Computed values

Al6Ag2Fe3Mn [I4mm]; r²SCAN (remark: doubtful); E_mix (ref. Fe2AgAl3 and Mn2AgAl3, both P4/mmm): -42.66 meV/atom; Poisson's ratio (Voigt–Reuss–Hill average): 0.243; longitudinal sound speed in the polycrystalline material: 5.973 km/s; speed of sound (shear waves, polycrystal): 3.481 km/s; θD from elastic constants: 479.3 K